AlNiRuSc (F-43m) by DFT (LDA) => mean density of states in a window of roughly ±0.2 eV centred on E_F 0.270 states/eV per atom, mean Fermi velocity ⟨v_F⟩ 3.524 10⁵ m/s
AlCoRu (Cmcm), (001) plane strained biaxially by +1.6%, remaining dimensions unchanged by HSE12 => mean density of states in a window of roughly ±0.2 eV centred on E_F 0.233 states/eV per atom, spin polarization near E_F -1.91 %, largest atomic spin magnetic moment 2.345 μB, energy difference ΔE with respect to the unstrained lattice 8.488 meV/atom, mean in-plane stress (negative in compression) 6.272 GPa
Pt5W (P-62m), under 4.5 GPa by DFT (LDA) => mean density of states in a window of roughly ±0.2 eV centred on E_F 1.039 states/eV per atom
BaInZn (C2/m) by OFR2 => mean density of states in a window of roughly ±0.2 eV centred on E_F 0.762 states/eV per atom
Rh2NiSb (I4/mmm) by PBEsol+SOC => mean density of states in a window of roughly ±0.2 eV centred on E_F 1.191 states/eV per atom, largest atomic spin magnetic moment 0.224 μB, maximum absolute m_orb over all atomic sites 0.017 μB
Ru4ScV3 (P4/mmm) by PBEsol+SOC => mean density of states in a window of roughly ±0.2 eV centred on E_F 1.139 states/eV per atom
TaRhNi (P63/mmc) by DFT (LDA) (remark: doubtful) => mean density of states in a window of roughly ±0.2 eV centred on E_F 0.417 states/eV per atom
Zn (Fm-3m) by r²SCAN+D3(BJ) => mean density of states in a window of roughly ±0.2 eV centred on E_F 0.297 states/eV per atom, direction-averaged Drude plasma frequency 11.59 eV, direction-averaged ρλ 5.982 10⁻¹⁶ Ω m² [measured: Zn (P63/mmc): plasma energy = 10 eV]
AlCd4InPt2 (P-6m2) by DFT-PBEsol => mean density of states in a window of roughly ±0.2 eV centred on E_F 0.215 states/eV per atom, Voigt–Reuss–Hill shear modulus 42.61 GPa, aggregate Young's modulus Y (VRH) 113.5 GPa, second-order elastic constant C11 181.6 GPa, second-order elastic constant C12 109.0 GPa, second-order elastic constant C13 63.25 GPa
Al5Mo3 (Cmmm), keeping the Ta3Al5 lattice by DFT (r2SCAN) => mean density of states in a window of roughly ±0.2 eV centred on E_F 0.738 states/eV per atom
MoN2Ti (Amm2), keeping the WMoN2 lattice by r²SCAN+D3(BJ)+SOC => mean density of states in a window of roughly ±0.2 eV centred on E_F 0.173 states/eV per atom
AlMnRu (P4/nmm) by optB88-vdW+SOC => mean density of states in a window of roughly ±0.2 eV centred on E_F 1.077 states/eV per atom
As3Sc4Se (Cmmm) by DFT-PBEsol => mean density of states in a window of roughly ±0.2 eV centred on E_F 0.240 states/eV per atom, Voigt–Reuss–Hill shear modulus 60.53 GPa, aggregate Young's modulus Y (VRH) 149.1 GPa, ν (Hill average) 0.232, longitudinal wave speed c_L in a polycrystal 5.840 km s⁻¹, transverse wave speed c_T in a polycrystalline solid 3.452 km s⁻¹
CuLa2Sc (P4mm), keeping the La2ScAg lattice by SCAN => mean density of states in a window of roughly ±0.2 eV centred on E_F 1.297 states/eV per atom, mean Fermi velocity ⟨v_F⟩ 2.585 10⁵ m/s
Mg4IrAuIn2 (P-6m2) by hybrid DFT (HSE06) => mean density of states in a window of roughly ±0.2 eV centred on E_F 0.298 states/eV per atom
Ga2LaPd2Sc (P-3m1) by PBEsol+SOC => mean density of states in a window of roughly ±0.2 eV centred on E_F 0.728 states/eV per atom